Computed values

[r2SCAN+rVV10] H/Si(001)-(2×1), reaction H* + H* → H2(g) (recombinative desorption) at neighbouring atoms of two dimers in one row (Ge-H and Ge-H), lateral cell area of 2.36 nm²: H-H distance at the transition state (a bond that the reaction forms) = 0.79 Å, Ge-H distance at the transition state (a bond that the reaction breaks, shorter of two) = 2.32 Å, Ge-H distance at the transition state (a bond that the reaction breaks, longer of two) = 2.33 Å, lower bound on the transition state's imaginary frequency = 232 cm-1
[r2SCAN+rVV10] α-cristobalite SiO2(101) slab with 4.9 Si-H terminations per nm² of surface, reaction Si-H* + aniline → Si-NHPh* + H2, slab cell with a surface area of 1.63 nm²: H-H distance at the transition state (a bond that the reaction forms) = 1.11 Å, N-Si distance at the transition state (a bond that the reaction forms) = 1.89 Å, Si-H distance at the transition state (a bond that the reaction breaks) = 1.79 Å, N-H distance at the transition state (a bond that the reaction breaks) = 1.22 Å, lower bound on the transition state's imaginary frequency = 1318 cm-1, zero-point correction to the transition-state energy (relative to the separated reactants) = -0.10 eV
[r2SCAN+rVV10] otherwise H-passivated Ge(001)-2×1 surface, reaction GeH3* + H* → GeH2* + H2(g) (elimination from an adsorbed fragment; the group's H leaves with the other site's H) at the two atoms of one dimer (Ge-GeH3 and Ge-H), lateral cell area of 2.56 nm²: H-H distance at the transition state (a bond that the reaction forms) = 0.77 Å, Ge-H distance at the transition state (a bond that the reaction breaks, shorter of two) = 2.35 Å, Ge-H distance at the transition state (a bond that the reaction breaks, longer of two) = 2.66 Å, lower bound on the transition state's imaginary frequency = 83 cm-1